First-principles data

formula  symmetry  theory  formation energy [eV per atom]
Hf₂Cu₂Al₃  Cmcm, orthorhombic  r²SCAN  -0.34
Cs2KLuSb2  Ibam  r2SCAN+rVV10  -0.83
Eu₅(BO₃)₃F  Pnma, orthorhombic  r²SCAN  -3.12
K₃Ge(OH)S₃·H₂O  P1̄, triclinic  r²SCAN  -1.24